Q: What does r2SCAN shifted to the HSE06 gap give for Li2PO2N in Cmc21?
A: The refractive index at long wavelengths is 1.68, the electronic permittivity is 2.84, the refractive index at 589 nm is 1.70, the birefringence at long wavelengths is 0.060, the birefringence at 589 nm is 0.064 and the Abbe number is 71.

Task: estimate the r2SCAN result for Zr2SnSiTe2 in P-4m2.
Answer: volume 22.8 Å³/atom

Task: estimate the r2SCAN+rVV10 result for Cs2CaHg2Se4 in C2/m.
Answer: distance to the next valence band 0.00 eV

Task: estimate the r2SCAN result for ZrPd9Ga2 in P4/mmm.
Answer: resistivity times mean free path along worst axis 20.6 ×10⁻¹⁶ Ω m²

Task: estimate the r2SCAN result for Pt3Cu2Zn in P-3m1.
Answer: shear modulus 56.5 GPa, Young's modulus 156 GPa, Poisson ratio 0.38, density 15.8 g/cm³, hydrostatic bulk modulus 210 GPa and universal anisotropy index 4.8

Task: estimate the r2SCAN result for Hf5Zr5Sn6 in Amm2.
Answer: states at Fermi level with spin-orbit coupling 0.49 per eV per atom

Q: What does r2SCAN give for Cu2AgZn2 in P4/mbm?
A: The nearest neighbours (Cu–Zn) is 2.46 Å and the nearest neighbours (Ag–Ag) is 2.74 Å.

Task: estimate the r2SCAN+U result for Na2Co(CO3)(SO4) in P21.
Answer: electrons per atom (filled shells, Co 3d) 7.2, band centre from the valence band top (filled shells, Co 3d) -2.82 eV, electrons per atom (filled shells, C 2p) 1.4, band centre from the valence band top (filled shells, C 2p) -6.07 eV, electrons per atom (filled shells, S 3p) 1.2 and band centre from the valence band top (filled shells, S 3p) -7.71 eV

Task: estimate the r2SCAN result for Ga7Sn in I4/mmm.
Answer: colour CIELAB (L*) 96, colour CIELAB (a*) 0.00, colour CIELAB (b*) 0.00 and colour CIELAB (C*) 0.00

Q: What does r2SCAN shifted to the HSE06 gap give for Ag2Zr3OF12 in R-3m?
A: The refractive index at 589 nm (across c) is 1.68 and the refractive index at 589 nm (along c) is 1.70.

Task: estimate the r2SCAN+rVV10 result for CdSb2 in I4122.
Answer: shear modulus 15.8 GPa, Young's modulus 41.3 GPa, Poisson ratio 0.31, density 6.27 g/cm³, hydrostatic bulk modulus 35.6 GPa and universal anisotropy index 4.0

Q: What does r2SCAN give for Pd2IrTe4 in C2/m?
A: The states at the Fermi level per eV per atom of its element (Pd 4d) is 0.40, the states at the Fermi level per eV per atom of its element (Ir 5d) is 0.40, the states at the Fermi level per eV per atom of its element (Te 5s) is 0.044 and the states at the Fermi level per eV per atom of its element (Te 5p) is 0.48.